Calculated properties

formula; case; theory; remark; result
gaseous FeCp; name: (cyclopentadienyl)iron; binary-encounter-Bethe (BEB) theory on G0W0 levels//ωB97X-D3(BJ); "not checked against measurements; a ground state's spin is unsure"; "maximum total electron ionization cross section σ_max 15.6 Å²; peak position of the electron-impact ionization cross section 75 eV"
gaseous RuF2Cl2; name: dichlorodifluororuthenium; binary-encounter-Bethe (BEB) theory on G0W0 levels//ωB97X-D3(BJ); "not checked against measurements; a ground state's spin is unsure"; "maximum total electron ionization cross section σ_max 13.7 Å²; peak position of the electron-impact ionization cross section 86 eV"
gaseous Al(SiMe3)Cl; name: chloro(trimethylsilyl)aluminium; binary-encounter-Bethe (BEB) theory on G0W0 levels//ωB97X-D3(BJ); this method missed its lab check; maximum total electron ionization cross section σ_max 20.6 Å²
gaseous Al(OMe); name: methoxoaluminium; binary-encounter-Bethe (BEB) theory on G0W0 levels//ωB97X-D3(BJ); this method missed its lab check; maximum total electron ionization cross section σ_max 8.33 Å²
gaseous Si(iBu)Cl3; name: trichloro(isobutyl)silane; binary-encounter-Bethe (BEB) theory on Hartree-Fock orbitals with an ωB97M-V threshold; this method missed its lab check; maximum total electron ionization cross section σ_max 21.6 Å²
gaseous Sb(NMe2)2; name: bis(dimethylamido)antimony; binary-encounter-Bethe (BEB) theory on Hartree-Fock orbitals with an ωB97M-V threshold; this method missed its lab check; maximum total electron ionization cross section σ_max 20.1 Å²
gaseous MoBr2(CO)4; name: dibromotetracarbonylmolybdenum; binary-encounter-Bethe (BEB) theory on G0W0 levels//ωB97X-D3(BJ); not checked against measurements; "maximum total electron ionization cross section σ_max 25.9 Å²; peak position of the electron-impact ionization cross section 74 eV"